Calculated properties

Calculations on Mo3CoPtN [P213] with r²SCAN + spin-orbit coupling yield a spin magnetization of 0.23 T.
With r²SCAN + spin-orbit coupling, we obtain for cubic HfZrMnFe intermetallic [F-43m] a spin magnetization of 0.65 T.
With r²SCAN + spin-orbit coupling, we obtain for AlCr4S8 [F-43m] a spin magnetization of 0.53 T.
With r²SCAN + spin-orbit coupling, we obtain for cubic MnCoNiSi (manganese cobalt nickel silicide) [F-43m] a spin magnetization of 1.49 T.
With r²SCAN + spin-orbit coupling, we obtain for cubic ZnTi2Se4 (zinc titanium selenide) [Fd-3m] a spin magnetization of 0.15 T.
With r²SCAN + spin-orbit coupling, we obtain for cubic MoMnCo2 intermetallic [Fm-3m] a spin magnetization of 1.55 T.
With r²SCAN + spin-orbit coupling, we obtain for cubic TiCoRhSi (titanium cobalt rhodium silicide) [F-43m] a spin magnetization of 0.45 T.
With r²SCAN + spin-orbit coupling, we obtain for rhombohedral NiMnS3 (nickel manganese sulfide) [R-3] a spin magnetization of 0.15 T.
With r²SCAN + spin-orbit coupling, we obtain for tetragonal Nb5MnRu10B4 (niobium manganese ruthenium boride) [P4/m] a spin magnetization of 0.13 T.
With r²SCAN + spin-orbit coupling, we obtain for cubic CoPt7 intermetallic [Fm-3m] a spin magnetization of 0.40 T.
Calculations on cubic TiV2Ru intermetallic [F-43m] with r²SCAN + spin-orbit coupling yield a spin magnetization of 0.34 T.
Calculations on cubic MnCr2Te4 (manganese chromium telluride) [Fd-3m] with r²SCAN + spin-orbit coupling yield a spin magnetization of 0.68 T.
Calculations on cubic MnGaCr4S8 (manganese gallium chromium sulfide) [F-43m] with r²SCAN + spin-orbit coupling yield a spin magnetization of 0.34 T.
Calculations on cubic ScCo3B (scandium cobalt boride) [Pm-3m] with r²SCAN + spin-orbit coupling yield a spin magnetization of 0.07 T.
With r²SCAN + spin-orbit coupling, we obtain for Rb2MoF6 [P-3m1] a spin magnetization of 0.16 T.
Calculations on Ti2VMo [F-43m] with r²SCAN + spin-orbit coupling yield a spin magnetization of 0.51 T.